Calculated properties

r2SCAN gives ZrNb2C3 (C2/m) a formation energy from the elements of -0.77 eV atom⁻¹.
r2SCAN+U predicts that cubic CaCu3O4 (Pm-3n, no. 223) has a formation energy from the elements of -1.45 eV atom⁻¹.
r2SCAN gives BiNb2O6 (R3) a cell volume per atom of 13.9 Å3/atom.
rev-vdW-DF2 predicts that orthorhombic CaIrSn2 (Immm, no. 71) has a magnetic moment per atom of 0.00 Bohr magnetons per atom.
HSE06 predicts that Zn2AuAlTe4 (I-42m) has a calculated minimum vertical gap between the valence and conduction bands of 1.67 eV.
r2SCAN gives hexagonal Sc2GaTe(20-23) surface (P63/mmc, no. 194) a surface energy of 1.04 J m-2.
r2SCAN+rVV10 predicts that tetragonal ZnSnN2 (P-4m2, no. 115) has a formation energy from the elements of -0.14 eV atom⁻¹.
r2SCAN gives monoclinic TiV47Ga15BC16 (Pm, no. 6) a density ρ of 6.44 g/cm3, a ΔE vs. competing phases of 29 meV per atom, an E_coh per atom of 5.43 eV atom⁻¹ and a D(EF) of 0.56 per eV per atom.